DFT results

compound  space group  functional  ρ(300 K) for 8 nm × 8 nm wire from r2SCAN [μΩ-cm]
rhombohedral MgTi4C3N2  R-3m  r²SCAN  31.4
hexagonal Zr3Ta2Ga3C  P6_3/mcm  r²SCAN  59.7